Calculated properties

At the harmonic transition-state theory on optB88-vdW//rev-vdW-DF2 level, the reaction Ni(iPr-dad)* → Ni(CH3CH(CH2)NCHCHNCH(CH3)CH3)* + H* on Al-terminated NiAl(100) (iPr-dad: 1,4-diisopropyl-1,4-diazabutadiene) (remark: the same calculation in rev-vdW-DF2 missed its lab check on barriers) shows a log10 of the forward rate constant in s⁻¹ (200 °C) of 0.4, a log10 of the forward rate constant in s⁻¹ (300 °C) of 2.5, a log10 of the forward rate constant in s⁻¹ (400 °C) of 4.0 and a log10 of the backward rate constant in s⁻¹ (300 °C, per site at unit coverages) of -5.0.

At the harmonic transition-state theory on RPBE//rev-vdW-DF2 level, the reaction SiCl* → Cl* + Si* on Ni-terminated δ-Ni2Si(100) (axes b < a < c) precovered with 3.8 SiCl per nm² (lateral cell area: 1.05 nm²) shows a log10 of the forward rate constant in s⁻¹ (200 °C) of 4.8, a log10 of the forward rate constant in s⁻¹ (300 °C) of 6.2, a log10 of the forward rate constant in s⁻¹ (400 °C) of 7.2 and a log10 of the backward rate constant in s⁻¹ (300 °C, per site at unit coverages) of 7.0.

According to harmonic transition-state theory on RPBE//rev-vdW-DF2, the surface reaction HfNI2(ads) + H(ads) → HfNI(ads) + HI(ads) on Hf/N-terminated HfN(100) (remark: close to its periodic image, so may depend on the cell's size; freeing the products takes more than this barrier; the path's real top is probably higher; only an estimate, as no saddle converged; a reactant or product has no intact minimum) has a log10 of the forward rate constant in s⁻¹ (200 °C, per site at unit coverages) of -20.8, a log10 of the forward rate constant in s⁻¹ (300 °C, per site at unit coverages) of -14.9 and a log10 of the forward rate constant in s⁻¹ (400 °C, per site at unit coverages) of -10.7.

At the harmonic transition-state theory on r²SCAN+rVV10//rev-vdW-DF2 level, the reaction Ir(C2H4)2(Cp)* + H* → Ir(C2H4)2* + CpH* on Ir(211) precovered with 5.5 H per nm² (lateral cell area: 1.82 nm²) (remark: the same calculation in rev-vdW-DF2 missed its lab check on clean surfaces' barriers; an adsorbate's ring lies on the surface, and has nearly left its metal; an earlier saddle may be higher; may be too fast, as any rise to the separated fragments isn't counted) shows a log10 of the forward rate constant in s⁻¹ (200 °C, per site at unit coverages) of 4.8, a log10 of the forward rate constant in s⁻¹ (300 °C, per site at unit coverages) of 6.2 and a log10 of the forward rate constant in s⁻¹ (400 °C, per site at unit coverages) of 7.2.

At the harmonic transition-state theory on optB88-vdW//rev-vdW-DF2 level, the reaction OH* → H* + O* on Ru/Si-terminated CsCl-type RuSi(110) precovered with 12.3 Si per nm² (0.97 nm² cell) (remark: the same calculation in rev-vdW-DF2 missed its lab check on clean surfaces' barriers) shows a log10 of the forward rate constant in s⁻¹ (200 °C) of 6.9, a log10 of the forward rate constant in s⁻¹ (300 °C) of 7.9, a log10 of the forward rate constant in s⁻¹ (400 °C) of 8.6 and a log10 of the backward rate constant in s⁻¹ (300 °C, per site at unit coverages) of -3.8.

At the harmonic transition-state theory on optB88-vdW//rev-vdW-DF2 level, the elementary step SiCl3CH3* → CH3* + SiCl3* over Si/Ti-terminated C54-TiSi2(131) with lattice axes ordered a < b < c (remark: the same calculation in rev-vdW-DF2 missed its lab check on barriers; the path may rise further; only an estimate, as no saddle converged; further bonds break past the saddle) shows a log10 of the forward rate constant in s⁻¹ (200 °C) of 4.9, a log10 of the forward rate constant in s⁻¹ (300 °C) of 6.0, a log10 of the forward rate constant in s⁻¹ (400 °C) of 6.9, a log10 of the backward rate constant in s⁻¹ (300 °C, per site at unit coverages) of -1.8 and a log10 of the reaction probability per collision from the gas (300 °C) of -1.5.

At the harmonic transition-state theory on rev-vdW-DF2 level, the ALD surface step HCOOH* + Br* → HCOO* + HBr* on Mo(321) with 6.3 nm⁻² of preadsorbed Br (lateral cell area: 1.11 nm²) (remark: this method missed its lab check on clean surfaces' barriers; the layer rearranges into a higher form than its reference, and a lower one may exist) shows a log10 of the forward rate constant in s⁻¹ (200 °C, per site at unit coverages) of 1.7, a log10 of the forward rate constant in s⁻¹ (300 °C, per site at unit coverages) of 3.8, a log10 of the forward rate constant in s⁻¹ (400 °C, per site at unit coverages) of 5.2 and a log10 of the backward rate constant in s⁻¹ (300 °C, per site at unit coverages) of 9.6.

According to harmonic transition-state theory on optB88-vdW//rev-vdW-DF2, the splitting of surface-bound SiH2F into surface-bound SiH2 and one fluorine adatom on the nickel/silicon-terminated (010) face of NiSi (b the shortest axis, c the longest) (remark: the same calculation in rev-vdW-DF2 missed its lab check on barriers; a bond is so stretched that an adsorbate may be little more than its pieces) has a log10 of the forward rate constant in s⁻¹ (200 °C) of 9.7, a log10 of the forward rate constant in s⁻¹ (300 °C) of 10.2 and a log10 of the forward rate constant in s⁻¹ (400 °C) of 10.6.

At the harmonic transition-state theory on r²SCAN+rVV10//rev-vdW-DF2 level, H2* → 2 H* on aluminum/scandium-terminated Al3Sc(111) precovered with 4.3 N(CH3)2* per square nanometre (lateral cell area: 1.16 nm²) (remark: the same calculation in rev-vdW-DF2 missed its lab check on clean surfaces' barriers) shows a log10 of the forward rate constant in s⁻¹ (200 °C) of 8.4, a log10 of the forward rate constant in s⁻¹ (300 °C) of 9.1, a log10 of the forward rate constant in s⁻¹ (400 °C) of 9.6, a log10 of the backward rate constant in s⁻¹ (300 °C, per site at unit coverages) of 5.8 and a log10 of the reaction probability per collision from the gas (300 °C, if the layer doesn't block it) of -2.8.

At the harmonic transition-state theory on rev-vdW-DF2 level, the reaction Al(acac)Cl2* → Al(acac)Cl* + Cl* on Al/Cu-terminated θ-CuAl2(101) (acac: acetylacetonate) (remark: this method missed its lab check on barriers; no saddle, as the path falls straight to the products) shows a log10 of the forward rate constant in s⁻¹ (200 °C) of 12.6, a log10 of the forward rate constant in s⁻¹ (300 °C) of 12.6, a log10 of the forward rate constant in s⁻¹ (400 °C) of 12.6, a log10 of the backward rate constant in s⁻¹ (300 °C, per site at unit coverages) of 8.3 and a log10 of the reaction probability per collision from the gas (300 °C) of 0.0.

At the harmonic transition-state theory on rev-vdW-DF2 level, Si2Cl6* → SiCl2SiCl3* + Cl* on TaSi2(10-12), Si-terminated, 6.5 CH3O nm⁻² precoverage (lateral cell area: 1.53 nm²) (remark: this method missed its lab check on clean surfaces' barriers; the surface itself rearranges; the barrier may be too low, as DFT didn't follow the whole path; may be too fast, as any rise to the separated fragments isn't counted) shows a log10 of the forward rate constant in s⁻¹ (200 °C) of 0.1, a log10 of the forward rate constant in s⁻¹ (300 °C) of 2.4, a log10 of the forward rate constant in s⁻¹ (400 °C) of 4.0 and a log10 of the reaction probability per collision from the gas (300 °C, if the layer doesn't block it) of -11.6.

At the harmonic transition-state theory on RPBE//rev-vdW-DF2 level, the elementary step SiH(CH3)3* → SiH(CH3)2* + CH3* on Ru(0001) at an Cl precoverage of 5.9 nm⁻² (lateral cell area: 1.02 nm²) (remark: the barrier may be too high, as the path starts above the reactants' lowest state; only an estimate, as no saddle converged; may be too fast, as any rise to the separated fragments isn't counted; the reactant is unbound in this method, so this means little) shows a log10 of the forward rate constant in s⁻¹ (200 °C) of -2.6, a log10 of the forward rate constant in s⁻¹ (300 °C) of -0.2 and a log10 of the forward rate constant in s⁻¹ (400 °C) of 1.4.

At the harmonic transition-state theory on RPBE//rev-vdW-DF2 level, the reaction Pt(CH2CHCH2)2* + O* → Pt(CH2CHCH2)* + CH2CH(CH2)O* on Pt(111) (remark: a much lower path may exist; only an estimate, as no saddle converged) shows a log10 of the forward rate constant in s⁻¹ (200 °C, per site at unit coverages) of -4.6, a log10 of the forward rate constant in s⁻¹ (300 °C, per site at unit coverages) of -1.0, a log10 of the forward rate constant in s⁻¹ (400 °C, per site at unit coverages) of 1.6 and a log10 of the backward rate constant in s⁻¹ (300 °C, per site at unit coverages) of -2.1.

At the harmonic transition-state theory on optB88-vdW//rev-vdW-DF2 level, the surface reaction ZrF4* + SiI3* → ZrF3* + SiFI3* on an Si-terminated (021) slab of ZrSi2 (axes c < a < b) (remark: the same calculation in rev-vdW-DF2 missed its lab check on barriers; further bonds break past the saddle) shows a log10 of the forward rate constant in s⁻¹ (200 °C, per site at unit coverages) of 3.9, a log10 of the forward rate constant in s⁻¹ (300 °C, per site at unit coverages) of 5.5, a log10 of the forward rate constant in s⁻¹ (400 °C, per site at unit coverages) of 6.7 and a log10 of the backward rate constant in s⁻¹ (300 °C, per site at unit coverages) of 12.5.

At the harmonic transition-state theory on r²SCAN+rVV10//rev-vdW-DF2 level, the reaction HI* → H* + I* on Si-terminated tetragonal WSi2(112) precovered with 14.5 O per nm² (1.24 nm² cell) (remark: the same calculation in rev-vdW-DF2 missed its lab check on clean surfaces' barriers; the surface itself rearranges; the layer has a lower arrangement that the search missed; the barrier may be too high, as the path starts above the reactants' lowest state; the layer rearranges into a higher form than its reference, and a lower one may exist; may include a further rebuilding of the surface) shows a log10 of the forward rate constant in s⁻¹ (200 °C) of -9.0, a log10 of the forward rate constant in s⁻¹ (300 °C) of -5.2 and a log10 of the forward rate constant in s⁻¹ (400 °C) of -2.6.

According to harmonic transition-state theory on optB88-vdW//rev-vdW-DF2, the NbF5* + Si* → NbF4* + SiF* step on Si-terminated NbSi2(10-12) bearing a Si precoverage of 13.7 atoms per nm² (lateral cell area: 1.53 nm²) (remark: the same calculation in rev-vdW-DF2 missed its lab check on clean surfaces' barriers; a ligand has nearly left the adsorbed molecule; the surface itself rearranges; the layer has a lower arrangement that the search missed; may be too fast, as any rise to the separated fragments isn't counted) has a log10 of the forward rate constant in s⁻¹ (200 °C, per site at unit coverages) of 7.4, a log10 of the forward rate constant in s⁻¹ (300 °C, per site at unit coverages) of 8.4 and a log10 of the forward rate constant in s⁻¹ (400 °C, per site at unit coverages) of 9.1.

At the harmonic transition-state theory on rev-vdW-DF2 level, the reaction Rh(MeCp)(chd)* → Rh(cyclo[C(CH2)CHCHCHCH])(chd)* + H* on Rh(211) precovered with 11.2 H per nm² (1.78 nm² cell, chd: 1,3-cyclohexadiene) (remark: this method missed its lab check on clean surfaces' barriers; an adsorbate's ring lies on the surface, and has nearly left its metal; the saddle has no imaginary mode on a rigid slab; may be too fast, as any rise to the separated fragments isn't counted) shows a log10 of the forward rate constant in s⁻¹ (200 °C) of 5.7, a log10 of the forward rate constant in s⁻¹ (300 °C) of 6.9 and a log10 of the forward rate constant in s⁻¹ (400 °C) of 7.7.

According to harmonic transition-state theory on optB88-vdW//rev-vdW-DF2, SiBrI* → SiI* + Br* on the Mo/Si-terminated (110) surface of tetragonal MoSi2 (remark: the same calculation in rev-vdW-DF2 missed its lab check on barriers; no saddle, as the path falls straight to the products) has a log10 of the forward rate constant in s⁻¹ (200 °C) of 12.0, a log10 of the forward rate constant in s⁻¹ (300 °C) of 12.0, a log10 of the forward rate constant in s⁻¹ (400 °C) of 12.1 and a log10 of the backward rate constant in s⁻¹ (300 °C, per site at unit coverages) of 10.4.

According to harmonic transition-state theory on optB88-vdW//rev-vdW-DF2, the reaction TaCpN* → Ta(Cp)* + N* on N-terminated ε-TaN(10-11) (remark: the same calculation in rev-vdW-DF2 missed its lab check on barriers; the saddle has no imaginary mode on a rigid slab) has a log10 of the forward rate constant in s⁻¹ (200 °C) of 2.4, a log10 of the forward rate constant in s⁻¹ (300 °C) of 4.2, a log10 of the forward rate constant in s⁻¹ (400 °C) of 5.5 and a log10 of the backward rate constant in s⁻¹ (300 °C, per site at unit coverages) of 9.7.

At the harmonic transition-state theory on optB88-vdW//rev-vdW-DF2 level, the reaction HfCl4* + SiH3* → HfCl3* + SiH3Cl* on HfSi(210) with Si termination (axis convention b < c < a) (remark: the same calculation in rev-vdW-DF2 missed its lab check on barriers) shows a log10 of the forward rate constant in s⁻¹ (200 °C, per site at unit coverages) of 4.0, a log10 of the forward rate constant in s⁻¹ (300 °C, per site at unit coverages) of 5.5, a log10 of the forward rate constant in s⁻¹ (400 °C, per site at unit coverages) of 6.6 and a log10 of the backward rate constant in s⁻¹ (300 °C, per site at unit coverages) of 9.6.

At the harmonic transition-state theory on rev-vdW-DF2 level, the reaction Si3H8* → SiH3SiH2SiH2* + H* on Si-terminated CoSi2(111) precovered with 0.7 iPr-dad per nm² (1.49 nm² cell, iPr-dad: 1,4-diisopropyl-1,4-diazabutadiene) (remark: this method missed its lab check on clean surfaces' barriers) shows a log10 of the forward rate constant in s⁻¹ (200 °C) of 7.8, a log10 of the forward rate constant in s⁻¹ (300 °C) of 8.6, a log10 of the forward rate constant in s⁻¹ (400 °C) of 9.2 and a log10 of the reaction probability per collision from the gas (300 °C, if the layer doesn't block it) of -2.3.

At the harmonic transition-state theory on optB88-vdW//rev-vdW-DF2 level, the bond scission of adsorbed CH3N(C)CH2CNCH that gives CH3N(C)CH2CNC* and H* on cobalt (0001) (remark: the same calculation in rev-vdW-DF2 missed its lab check on barriers) shows a log10 of the forward rate constant in s⁻¹ (200 °C) of 11.2, a log10 of the forward rate constant in s⁻¹ (300 °C) of 11.6, a log10 of the forward rate constant in s⁻¹ (400 °C) of 11.8 and a log10 of the backward rate constant in s⁻¹ (300 °C, per site at unit coverages) of 8.7.

According to harmonic transition-state theory on RPBE//rev-vdW-DF2, the decomposition of surface-bound SiH3CH3 to surface-bound SiH2CH3 and H on Si-terminated PtSi(011) (b < a < c) bearing an F precoverage of 5.1 per nm² (lateral cell area: 1.58 nm²) (remark: it may split as it lands; the reactant is unbound in this method, so this means little) has a log10 of the forward rate constant in s⁻¹ (200 °C) of 6.8, a log10 of the forward rate constant in s⁻¹ (300 °C) of 7.8 and a log10 of the forward rate constant in s⁻¹ (400 °C) of 8.4.

According to harmonic transition-state theory on r²SCAN+rVV10//rev-vdW-DF2, the reaction HF* → F* + H* on Al/Cu-terminated η2-CuAl(001) (axes b < c < a) (remark: the same calculation in rev-vdW-DF2 missed its lab check on barriers) has a log10 of the forward rate constant in s⁻¹ (200 °C) of 13.0, a log10 of the forward rate constant in s⁻¹ (300 °C) of 13.1, a log10 of the forward rate constant in s⁻¹ (400 °C) of 13.1, a log10 of the backward rate constant in s⁻¹ (300 °C, per site at unit coverages) of -2.0 and a log10 of the reaction probability per collision from the gas (300 °C) of 0.0.

At the harmonic transition-state theory on r²SCAN+rVV10//rev-vdW-DF2 level, the dissociation of adsorbed Ta(CH3)3Cl2 into adsorbed Ta(CH3)3Cl and Cl on the Ta-covered, Al-terminated Al3Ta(110) surface (17.9 Ta nm⁻²) (lateral cell area: 1.4 nm²) (remark: the same calculation in rev-vdW-DF2 missed its lab check on clean surfaces' barriers; it may split as it lands; may be too fast, as any rise to the separated fragments isn't counted) shows a log10 of the forward rate constant in s⁻¹ (200 °C) of 9.5, a log10 of the forward rate constant in s⁻¹ (300 °C) of 10.0 and a log10 of the forward rate constant in s⁻¹ (400 °C) of 10.4.

At the harmonic transition-state theory on rev-vdW-DF2 level, the reaction Cu(hfac)(vtms)* + H* → Cu(vtms)* + Hhfac* on Cu(111) (Hhfac: hexafluoroacetylacetone (enol), hfac: hexafluoroacetylacetonate, vtms: vinyltrimethylsilane, SiC5H12) (remark: this method missed its lab check on barriers; the saddle is only one stage's, and another may be higher; DFT didn't follow the whole path) shows a log10 of the forward rate constant in s⁻¹ (200 °C, per site at unit coverages) of 4.7, a log10 of the forward rate constant in s⁻¹ (300 °C, per site at unit coverages) of 6.2, a log10 of the forward rate constant in s⁻¹ (400 °C, per site at unit coverages) of 7.3 and a log10 of the backward rate constant in s⁻¹ (300 °C, per site at unit coverages) of 9.9.